formula; symmetry; case; functional; remark; threshold defect concentration (lowering the lattice thermal conductivity at 300 K by 10%) [cm⁻³]; threshold defect concentration (lowering the lattice thermal conductivity at 300 K by 50%) [cm⁻³]
3C-SiC; F-43m; Bi on Si's site, charge +1, no free-carrier scattering; HSE06 (partly with r2SCAN force constants) + T-matrix and Boltzmann transport; "the same calculation in r2SCAN missed its lab check on dopants that give free carriers; the defect's scattering is probably a little low; from a small supercell, whose images affect the defect strongly"; 1.4e+18; 3.5e+19